[r2SCAN+rVV10] SrPd₃Au₂ (P6/mmm), substitutional Ba on the Sr site, sublattice concentration 1/6: N(E) within ~0.4 eV of E_F = 0.531 states/eV per atom
[HSE06+D3(BJ)] HfZrTaS₆ (P312), neutral O in an interstitial position, 27-atom simulation cell: N(E) within ~0.4 eV of E_F = 0.262 states/eV per atom